DFT results

Q: What does PET-OMAD-S (machine-learned potential) give for MgYScAl (F-43m)?
A: The Hill-averaged shear modulus G_H is 33.88 GPa, the Hill-averaged Young's modulus is 84.43 GPa, the elastic modulus C11 is 74.02 GPa, the elastic modulus C12 is 46.15 GPa, the elastic modulus C44 is 60.48 GPa and the isotropic Poisson ratio (VRH) is 0.246.

Task: estimate the DFT-LDA result for a neutral missing P atom (site 4 of 4) in Al₇GaN₄P₄ (Cm, monoclinic) (periodic cell with 48 atoms).
Answer: net spin magnetic moment per cell 1.048 Bohr magnetons and maximum local spin moment 0.117 Bohr magnetons

Q: What does HISS+SOC give for Sr2Bi2O2Te3 (C2/m) (remark: doubtful)?
A: The m_e* is 0.25 m_e.

Task: estimate the optPBE-vdW result for a neutral missing Ir atom (4-fold site) in In₂Ir₂Sr (P4/nmm, tetragonal) (30-atom host supercell, chemical potentials taken from the elemental phases) (remark: doubtful: it includes the strain energy of another functional's geometry).
Answer: E_form -0.3 eV

Task: estimate the DFT (PBEsol) result for substitutional Zn on the In site (site 2 of 2) in AuIn₃Pd₁₂ (P4/mmm, tetragonal) (on 1 of 6 sublattice sites).
Answer: ΔE_sub 0.6 eV

Q: What does r2SCAN meta-GGA give for Pb₈S₃Se₃Sn₂Te₄ (Amm2, orthorhombic) (remark: doubtful: the cell and its end members may not have kept one structure)?
A: The energy relative to the composition-weighted average of Pb₄SnSe₃Te₂ and Pb₄SnS₃Te₂ in their I4mm forms is 5.443 meV/atom.

Task: estimate the r2SCAN meta-GGA result for In6GaB3P4As6 (C2).
Answer: energy relative to the composition-weighted average of In₃Ga₂P₂As₃ and In₃B₂P₂As₃ in their Imm2 forms 11.46 meV/atom

Task: estimate the HSE06 hybrid DFT result for CdClO₂Sb(010) (P2₁/m, monoclinic) (slab thickness = 12.0 Å).
Answer: calculated direct band gap 3.530 eV

Q: What does PET-OMat-S (machine-learned potential) give for InRh₂Ta₂ (I4/mmm, tetragonal)?
A: The elastic modulus C44 is 65.14 GPa and the isotropic Poisson ratio (VRH) is 0.372.

Task: estimate the DD-RSH-CAM result for a neutral missing Br atom (site 2 of 2) in Br₂I₂Pt (P1̄, triclinic) (periodic cell with 30 atoms).
Answer: calculated largest E_g near the Fermi energy 1.497 eV, calculated E_gap (HOMO-LUMO) 1.497 eV, net spin magnetic moment per cell 1 Bohr magnetons and maximum local spin moment 0.401 Bohr magnetons

Task: estimate the r2SCAN meta-GGA result for GeTi₂ (I4/mmm, tetragonal).
Answer: lattice parameter a 3.676 Å, c lattice constant 14.35 Å, ρ 5.767 g cm⁻³, average nearest-neighbour interatomic distance 2.621 Å and minimum interatomic distance 2.599 Å

Task: estimate the PBEsol+DMFT result for MoNb₂O₁₀W (P4̄m2, tetragonal).
Answer: highest long-lived on-site d-electron moment in the paramagnetic (PM) phase 0.814 Bohr magnetons and largest unscreened (instantaneous) d-shell local moment 1.693 Bohr magnetons

Q: What does DFT (PBEsol) give for the (10-10) surface of Sr2CaO3 (P-3m1) (9.2 Å film)?
A: The calculated E_g is 1.1 eV.

Task: estimate the HSE06 hybrid DFT result for a neutral missing Mg atom (site 2 of 3) in Ge₃Mg₄SnSr₂ (P4̄m2, tetragonal) (30-atom host supercell, chemical potentials taken from the elemental phases) (remark: doubtful: it includes the strain energy of another functional's geometry).
Answer: E_form 2.4 eV

Task: estimate the HSE06 hybrid DFT result for Ge₂HfNi₃(101̄0) (P6₃/mmc, hexagonal) (slab thickness = 7.0 Å).
Answer: calculated E_g 0.0 eV

Task: estimate the DFT-LDA result for Sc₅Si₃ (P6₃/mcm, hexagonal).
Answer: average DOS within approximately ±0.4 eV of the Fermi level 0.705 states/eV per atom